r2SCAN+rVV10 predicts that indium formate (P63, hexagonal) has an In 5s orbital occupancy per atom of 0.6, a normalized first moment of the occupied In 5s projected density of states about the VBM of -5.76 eV, an In 5p orbital occupancy per atom of 0.8, a normalized first moment of the occupied In 5p projected density of states about the VBM of -4.77 eV, a H 1s orbital occupancy per atom of 0.8 and a normalized first moment of the occupied H 1s projected density of states about the VBM of -5.24 eV.
r²SCAN gives Ga8CoZr2 (P4/mmm, tetragonal) a Ga 4p orbital occupancy per atom of 2.0 and an occupied Ga 4p band centre relative to EF of -4.22 eV.